DFT results

Q: What does ωB97M-V/C-PCM//B3LYP-D4 give for the wet chemical oxidation of the Ge-Si bond in SiGe (cluster model GeH2(SiH3)-SiH3) by aqueous H2O2 (2 additional explicit water molecules, 1 M etchant, stepwise oxidation) (remark: this method missed its lab check; in ωB97M-V/SMD it lies below a neighboring minimum, so is no barrier from that side)?
A: The Gibbs energy of the first transition state relative to the separated reactants (Si-O forms and 2 H transfers, 25 °C) is 129.7 kJ/mol.

Task: estimate the r2SCAN-D4/SMD//B3LYP-D4 result for NH2O⁻-induced splitting of GeH(SiH3)(OH)-SiH3 (SiGe model cluster) at its Ge–Si bond under aqueous conditions (microsolvated by 3 additional H2O, c(etchant) = 1 mol/L, direct path without an adduct) (remark: this method missed its lab check; no saddle was found, so a constrained structure stands in for it).
Answer: Gibbs energy of the first transition state relative to the separated reactants (Ge-O forms and Ge-Si breaks, 25 °C) 89.6 kJ/mol